First-principles data

Compound & Method & Remark & Energy of reaction with all species adsorbed separately [eV] \\
\hline
SiF$_4$(a) → SiF$_3$(a) + F(a) on the Ru(0001) facet & rev-vdW-DF2 & not checked against measurements & 0.02 \\
surface step MoCl$_5$* + B* → MoCl$_4$* + BCl* on the (111) face of molybdenum & rev-vdW-DF2 & this method puts whole depositions too far uphill & 0.13 \\